Simulation summary

| formula | method | energy from the start [eV] |
|---|---|---|
| Si: silicon with 3 C, 1 O and 1 H added, in charge state −1, structure 9bdbd8 | PBEsol | -2.12 |